DFT results

| Formula | Space group | Case | Theory | DOS within ~0.4 eV of E_F [states/eV per atom] |
|---|---|---|---|---|
| Au7 Sr2 Zn1 | P-4m2 | neutral V_Au (site 2 of 5), 30-site supercell | HSE06 | 0.321 |